crystal & symmetry & functional & result & measured \\
\hline
thallium tungstate (Tl$_{2}$WO$_{4}$) & No. 70 & r2SCAN+rVV10 & density 7.76 g/cc; E$_{hull}$ (compound itself excluded from the hull) 27 meV atom⁻¹; E$_{coh}$ per atom 5.21 eV atom⁻¹ & Tl2WO4 (hexagonal): density = 7.854 g/cm³ \\
SrRu$_{8}$O$_{20}$ & No. 113 & a learned potential, on slabs that it relaxed and DFT didn't & average surface energy of the equilibrium crystal shape from slabs relaxed with a machine-learned potential rather than DFT 1.00 J/m²; percentage area of the dominant form in the equilibrium habit, from slabs optimised with a machine-learned interatomic potential and not DFT 36 %; equilibrium morphology flatness from MLFF-optimised slabs without DFT re-optimisation 1; elongation of the Wulff construction from slabs optimized with a machine learning interatomic potential but not with DFT 1.63; sphericity of the equilibrium crystal shape from slabs relaxed with a machine-learning potential rather than DFT 0.92 & - \\
Fe5Pd3 & P-1 & DFT-r2SCAN & average volume per atom 13.3 Å^3/atom & - \\
Ba2PbWO6 & C2/m & HSEsol & average volume per atom 15.6 Å^3/atom & - \\